{"formula": "Pca2₁ Hf₀.₅Zr₀.₅O₂ with 12.5% Tm on cation sites, compensated by vacancies on 3.12% of O sites", "case": "zero stress, one Hf₁₄Zr₁₄Tm₄O₆₂ SQS supercell, coherent switching, oxygen moving across the cation planes, Pbcm pathway", "xc": "DFT (r2SCAN)", "remark": "not checked against measurements", "switching barrier [meV per formula unit]": 176.8, "energy of the reversed state relative to the start, with the dopants left in place [meV per formula unit]": 19.9, "spontaneous polarization (half the charge switched along c) [μC/cm²]": 70.8}
{"formula": "amorphous indium gallium zinc oxide with an atomic ratio of In:Ga:Zn = 2:1:3", "case": "O atom (bonded to 2 In and 1 Ga; 2.96 Å from the defect) at interstitial H (charge -1; as H on metal; nearest metals Zn at 1.7 Å, In at 1.9 Å, Zn at 2.9 Å, Zn at 3.4 Å and Ga at 3.5 Å)", "xc": "HSE06 on r²SCAN geometries", "remark": "such values missed their lab check; a learned potential made the glass; usually not the lowest form at this charge; includes a lasting rearrangement of the glass", "quadrupole coupling C_Q of ¹⁷O [MHz]": 4.78}
{"formula": "crystalline LiF", "sg": "Fm-3m", "case": "etch reaction LiF(s) + THF(g) → LiF(THF)(g)", "xc": "r²SCAN+rVV10", "overall reaction energy per atom removed [eV]": 2.12}
{"formula": "wurtzite ZnO co-doped with Li (8.33% of cation sites) and Y (8.33% of cation sites)", "case": "no applied stress, one SQS realization with cell contents Zn₄₀Li₄Y₄O₄₈, uniformly poled (one domain)", "xc": "r²SCAN+rVV10", "remark": "not checked against measurements", "piezoelectric constant e33 [C/m²]": 1.69, "piezoelectric constant e31 [C/m²]": -0.77, "piezoelectric constant e15 [C/m²]": -0.55, "piezoelectric constant e31,f of a clamped film [C/m²]": -1.84}
{"formula": "TiI₄* dissociation into TiI₃* and I* on Al-terminated Al₃Ti(110) with 17.9 preadsorbed Ti atoms per nm²", "case": "cell cross-section 1.4 nm^2", "xc": "rev-vdW-DF2", "remark": "this method missed its lab check on clean surfaces' barriers; the program warned about an electronic state; it may split as it lands", "activation barrier from the adsorbed reactant [eV]": 0.03}
{"formula": "4H-SiC(0001), with one H on each top Si atom, after replacing 9.2 H per nm² by I", "case": "reaction H(surface) + 1/2 I2(g) → I(surface) + 1/2 H2(g), 0.98 nm² cell", "xc": "rev-vdW-DF2//r²SCAN+rVV10", "remark": "r2SCAN+rVV10 missed its lab check on metals; a rebuilt layer, which a real surface needn't reach; on the hexagonally stacked one of this polytype's two terraces", "mean reaction energy (from zero up to this coverage) [eV]": 0.14}
{"formula": "a Si vacancy with added H near the interface of HfO2/SiO2 on Si(001)", "case": "3.0 Å into the Si from interface 1, the upper (001) face of Si against SiO2", "xc": "hybrid DFT (HSE06)", "remark": "one site in one model; one charge is only metastable; this method missed its lab check", "transition level above valence band of Si (-1/-2) [eV]": 1.39}
{"formula": "the reaction CoCl2* → CoCl* + Cl* on Si-terminated CoSi2(111) precovered with 5.4 Co per nm²", "case": "1.12 nm² cell", "xc": "r²SCAN+rVV10//rev-vdW-DF2", "remark": "the same calculation in rev-vdW-DF2 missed its lab check on clean surfaces' barriers", "activation barrier from the adsorbed reactant [eV]": 0.59, "energy of the transition state relative to the gas-phase reactant [eV]": -3.25, "energy of the transition state less that on the clean surface, both relative to the gas [eV]": -0.56}